formula	symmetry	theory	result
NpBeSrN3	P2_1/m	r²SCAN	nearest neighbours (Be–N) 1.66 Å; nearest neighbours (Np–N) 2.09 Å; nearest neighbours (Sr–N) 2.65 Å
ZnRh3Ni3	R-3	r²SCAN	nearest neighbours (Ni–Ni) 2.51 Å; nearest neighbours (Ni–Rh) 2.55 Å; nearest neighbours (Ni–Zn) 2.55 Å
Au5Sr7	C2/m	r²SCAN	nearest neighbours (Sr–Au) 3.11 Å
YO	Fddd	r²SCAN	nearest neighbours (Y–O) 2.24 Å
GaCu2Sr	Pmmn	r²SCAN	nearest neighbours (Cu–Ga) 2.49 Å; nearest neighbours (Sr–Cu) 3.07 Å
Co3WZr2	R-3m	r²SCAN	nearest neighbours (W–Co) 2.49 Å; nearest neighbours (Zr–Co) 2.87 Å
HfMgLi2O4	I-4m2	r²SCAN	nearest neighbours (Hf–O) 2.06 Å; nearest neighbours (Li–O) 2.09 Å; nearest neighbours (Mg–O) 2.10 Å
Cs2H4TeO6	C2/c	r²SCAN+rVV10	nearest neighbours (H–O) 1.00 Å; nearest neighbours (Te–O) 1.87 Å; nearest neighbours (Cs–O) 3.00 Å